Relaxed structures from a DFT study of these cases:
- perovskite SrTiO3 with 1 Ca for Sr and 1 Zr for Ti in 8 formula units; one quasi-random cell, stress-free
- perovskite CaZrO3; stress-free

They can include metastable forms, forms that only their symmetry keeps from distorting, and reference structures, such as a clean host or a free molecule. Many lattices were held, and may come from another functional. Learned potentials proposed many of the starting structures, and made any amorphous part.

A crystal, started in the perovskite structure (1 Ca, 24 O, 7 Sr, 7 Ti and 1 Zr atoms), loosely relaxed in PBEsol with the lattice free:
40
Lattice="7.8293 -0.0087 0.0044 -0.0087 7.799 0.0068 0.0044 0.0068 7.8408" pbc="T T T"
Sr 3.867 0.042 0.014
Sr 3.95 3.86 0.005
O 1.827 0.074 1.571
O 7.76 5.615 1.683
O 5.695 3.874 1.845
O 0.013 2.149 1.874
O 3.948 1.742 1.977
Ti 1.875 1.932 2.032
Ti 5.824 1.984 2.005
Zr 1.936 5.862 1.962
O 6.157 -0.003 2.111
Ti 5.9 5.914 2.058
O 2.175 3.828 2.225
O 3.989 6.053 2.153
O 1.844 1.628 3.877
O 5.932 2.06 3.903
Sr 7.817 3.877 3.938
O 6.102 5.726 3.906
Sr 3.889 0.049 3.997
Sr 3.998 3.896 3.959
O 1.661 6.195 3.96
Ca 7.725 0.061 4.084
O 1.919 3.889 5.561
O 3.93 5.827 5.632
O 5.886 0.001 5.691
O 3.923 1.976 5.792
O 7.827 1.887 5.872
Ti 1.93 2.01 5.928
Ti 5.849 1.959 5.906
Ti 1.883 5.911 5.888
Ti 5.802 5.876 5.943
O 5.904 3.892 5.978
O 2.015 0.005 6.111
O -0.003 5.891 6.07
O 2.173 5.582 7.744
Sr 7.733 0.036 7.833
O 5.84 1.812 7.806
O 1.998 2.231 7.77
Sr 7.781 3.869 7.791
O 5.667 6.003 7.8

A crystal, started in the perovskite structure (1 Ca, 24 O, 7 Sr, 7 Ti and 1 Zr atoms), relaxed in PBEsol with the lattice free:
40
Lattice="7.8351 0.0024 -0.0001 0.0024 7.8218 0.0029 -0.0001 0.0029 7.8209" pbc="T T T"
O 5.79 1.91 0.014
O 2.045 2.123 0.031
O 6.173 5.916 0.037
O 4.013 5.605 1.743
O 2.275 0.059 1.79
O 0.016 1.68 1.882
Ti 1.87 1.94 1.909
Ti 5.815 2.025 1.934
O 6.156 3.889 1.938
Ti 5.879 5.93 1.901
Zr 1.947 5.88 1.976
O 5.676 7.817 2.026
O 3.962 2.175 2.102
O 1.755 3.827 2.214
O 7.789 6.158 2.336
Sr 3.913 0.106 3.902
Ca 7.647 0.126 3.898
O 1.815 1.68 3.95
O 6.035 1.961 3.932
Sr 7.745 3.949 3.944
Sr 3.885 3.953 3.921
O 5.642 5.802 3.957
O 2.322 6 4.011
O 0.032 5.936 5.602
O 1.961 3.875 5.698
O 5.902 0.006 5.822
Ti 1.894 1.985 5.797
O 3.94 1.959 5.767
Ti 5.839 1.988 5.835
Ti 5.805 5.907 5.816
O 5.923 3.904 5.928
Ti 1.885 5.948 5.853
O 0.006 1.924 5.988
O 2.006 7.812 6.103
O 3.973 5.858 6.162
Sr 3.894 3.884 7.742
Sr 7.803 0.027 7.757
Sr 3.954 0.061 7.767
Sr 7.788 3.853 7.761
O 1.707 5.649 7.779

A crystal, started in the perovskite structure (1 Ca, 24 O, 7 Sr, 7 Ti and 1 Zr atoms), relaxed in r2SCAN+rVV10 with the lattice free:
40
Lattice="7.8455 0.0029 -0.001 0.0029 7.8347 0.0037 -0.001 0.0037 7.8322" pbc="T T T"
O 5.82 1.921 0.011
O 2.028 2.111 0.025
O 6.169 5.921 0.035
O 2.26 0.064 1.799
O 4.017 5.632 1.751
O 0.015 1.694 1.907
Ti 1.875 1.942 1.921
Ti 5.827 2.022 1.943
O 6.149 3.897 1.946
Ti 5.889 5.937 1.91
Zr 1.949 5.891 1.98
O 5.688 7.833 2.018
O 3.966 2.174 2.078
O 1.758 3.836 2.186
O 7.795 6.166 2.323
Sr 3.922 0.096 3.918
Ca 7.671 0.118 3.925
O 6.016 1.962 3.936
Sr 3.9 3.949 3.93
Sr 7.764 3.943 3.95
O 1.842 1.714 3.951
O 5.656 5.824 3.962
O 2.305 6.001 4.015
O 0.029 5.949 5.615
O 1.958 3.884 5.721
O 5.905 0.008 5.833
Ti 1.904 1.988 5.815
O 3.945 1.966 5.794
Ti 5.816 5.913 5.828
Ti 5.85 1.987 5.851
O 5.928 3.912 5.926
Ti 1.889 5.954 5.863
O 0.005 1.925 5.967
O 2.005 7.827 6.085
O 3.977 5.869 6.155
Sr 7.816 0.03 7.778
Sr 3.959 0.059 7.784
Sr 3.903 3.889 7.764
Sr 7.803 3.861 7.775
O 1.714 5.683 7.785

A crystal, started in the perovskite structure (1 Ca, 24 O, 7 Sr, 7 Ti and 1 Zr atoms), relaxed in LDA with the lattice free:
40
Lattice="7.7515 0.0076 -0.0048 0.0075 7.7509 0.0078 -0.0048 0.0078 7.7381" pbc="T T T"
O 5.706 1.915 0.004
O 2.034 2.117 0.017
O 6.129 5.862 0.024
O 2.248 0.067 1.747
O 3.969 5.572 1.692
O 0.005 1.683 1.835
Ti 1.864 1.923 1.909
Ti 5.762 1.982 1.926
O 6.085 3.874 1.923
Ti 5.825 5.855 1.897
O 5.604 0.015 1.981
Zr 1.927 5.83 1.957
O 3.905 2.167 2.092
O 1.728 3.8 2.193
O 7.702 6.133 2.328
Sr 3.878 0.11 3.865
Ca 7.577 0.125 3.887
O 1.767 1.658 3.898
O 5.98 1.946 3.881
Sr 3.853 3.921 3.888
Sr 7.667 3.908 3.91
O 5.56 5.771 3.904
O 2.322 5.958 3.966
O 0.024 5.921 5.508
O 1.919 3.856 5.626
O 3.885 1.969 5.68
O 5.815 0.02 5.761
Ti 1.889 1.961 5.756
Ti 5.787 1.965 5.785
Ti 5.757 5.848 5.769
Ti 1.876 5.883 5.793
O 7.748 1.907 5.93
O 5.871 3.885 5.851
O 1.998 7.752 6.042
O 3.922 5.8 6.11
Sr 7.73 0.023 7.681
Sr 3.922 0.051 7.686
Sr 3.865 3.843 7.67
Sr 7.706 3.8 7.696
O 1.651 5.603 7.691
